formula & symmetry & case & theory & remark & result \\
\hline
MnAl2(PO4)2(OH)2·8H2O & P-1 & (10-3) surface, ending in 2 O over O2H6, from the bulk band edges & r2SCAN+U & - & ionization energy 6.16 eV \\
Cd(CH4N2S)2(SCN)2·2H2O & P-1 & In on Cd's site & r2SCAN+rVV10 with HSE06 band edges & - & luminescence band width at 300 K for capture of a hole by the defect with charge 0 0.60 eV \\
2H-MoS2 & P63/mmc & molybdenum-site vacancy & HSE & shallow levels aren't counted & upper limit of the stable charge-state range 0 e \\
hexagonal GaN & - & pair made of an oxygen-on-nitrogen substitution and a tin-on-gallium substitution & HSE & - & association energy ((O(N)–Sn(Ga))^•• from O(N)^• + Sn(Ga)^•, positive = bound) -0.73 eV; association energy ((O(N)–Sn(Ga))^× from O(N)^• + Sn(Ga)^• + 2 e⁻, positive = bound) 0.77 eV \\
Ba2GeSb4S10 & P42/mbc & barium antisite on the antimony site, site 8h at 0.04 0.84 0 & HSE & - & (1+/1-) CTL above the VBM 0.40 eV; (1+/1-) CTL below the CBM 1.46 eV \\
Cu6Zn3As4S12 & R3 & Zn on Cu's site, site 9b at 0.04 0.59 0 & r2SCAN with HSE06 band edges & further charges may be stable & zero-phonon line (ZPL) for hole capture at q = -1 0.96 eV; E_rel (h⁺ capture at q = -1) 0.28 eV; mean phonon energy E_ph for capture of a hole by the -1 charge state 21 meV; lower bound on the electron–phonon coupling strength (Huang–Rhys S) for hole capture at defect charge -1 13.4; classical activation barrier to radiationless hole capture at a centre of charge -1 0.40 eV; E_em (radiative h⁺ capture, initial charge -1) 0.68 eV \\
Ce2SiI2 & P-3m1 & - & r2SCAN+rVV10 & - & E_exf 12.6 meV/Å^2; exfoliation energy 42 meV/atom; work function W of the 2D sheet 4.53 eV; monolayer total magnetic moment 2 μB per formula unit \\
manganese germanide Mn5Ge3 & P63/mcm & (10-12) facet, top layer Ge, then Mn & r²SCAN & - & atom-projected moment m of the Mn atoms closest to the surface 3.75 μ_B \\
lithium niobium oxide LiNb3O8 & P21/c & (101) facet, top layer 4 O, then 4 O and LiNb3, from the bulk band edges & r²SCAN & - & ionization energy 8.80 eV \\
ordered In0.5Ga0.5O(10-11) slab & R-3m & top layer a half-occupied layer of In, then O & r²SCAN & - & outward relaxation of surface In atoms relative to the slab center 0.68 angstrom \\
intermetallic Mg6Pd(001) slab & Cmcm & top layer Mg, then 2 Mg and, on the other side, top layer Mg2Pd, then Mg & r²SCAN & - & surface energy averaged over both terminations 0.94 J m-2; tensile surface stress averaged over both faces and all in-plane directions 0.5 N/m \\
CsSCN & Pnma & chlorine-on-sulfur substitution & DD-RSH-CAM & - & (1+/1-) CTL above the VBM 2.75 eV; (1+/1-) CTL below the CBM 4.57 eV \\